SnGaY4O [Cmcm, orthorhombic] by r²SCAN → states at the Fermi level per eV per atom of its element (Y 4d) 0.95, states at the Fermi level per eV per atom of its element (Ga 4s) 0.011, states at the Fermi level per eV per atom of its element (Ga 4p) 0.19, states at the Fermi level per eV per atom of its element (Sn 5s) 0.006, states at the Fermi level per eV per atom of its element (Sn 5p) 0.088, states at the Fermi level per eV per atom of its element (O 2p) 0.045
C16H10O4 [P21/c, monoclinic] by r2SCAN+rVV10 → electron density of states mass 15 m_e, effective density of conduction states at 300 K 1.4e+21 per cm³, distance to the next conduction band 0.00 eV, hole mass 1.9 m_e, hole density of states mass 1.8 m_e, effective density of valence states at 300 K 6e+19 per cm³